Simulation summary

crystal  space group  case  method  remark  result
VNi2Ga  P4/mmm  -  PBEsol  -  formation energy -0.3 eV/atom
GaYGe  P6$_{3}$/mmc  -  HSE06  -  calculated electronic band gap 0.0 eV
Sn$_{3}$Ti$_{3}$Ta$_{2}$Zr  Amm2  -  PET-MAD-S 1.6 (machine-learned potential)  -  formation energy -0.2 eV/atom
CuGaC4N4  P-43m  -  PBEsol  doubtful  direction-averaged hole mass m$_{h}$ (harmonic mean) 4.497 m_e
Co$_{8}$Ir$_{3}$Fe$_{3}$  Cmmm  uniaxially strained by -3% along [010]  PBEsol  -  a 3.636 angstrom; cell length b 24.08 angstrom; c lattice constant 3.608 angstrom; density 12.78 g/cm3; avg. NN distance r$_{NN}$ 2.447 angstrom; d$_{min}$(Ir–first shell) 2.505 angstrom
ZnAl$_{5}$Rh$_{2}$Y$_{6}$Ge$_{4}$  Amm2  -  SevenNet-l3i5 (machine-learned potential)  -  cell volume per atom 20 A^3/atom
ReCr8  I4/mmm  -  TM  doubtful: it includes the strain energy of another functional's geometry  formation energy 0.0 eV/atom
sodium aluminate (NaAlO$_{2}$)  P6$_{3}$/mmc  in the AgAlO$_{2}$ lattice  WC  -  conduction-band effective mass 0.37 m_e